Computed values

[HSE06@PBE] InGa₃Te₄ [P3m1]: computed lowest direct bandgap = 0.834 eV
[r²SCAN] Fe₃Co₂Ni [P4/mmm] (remark: doubtful: it includes the strain energy of another functional's geometry): formation energy from the elements = -0.14 eV per atom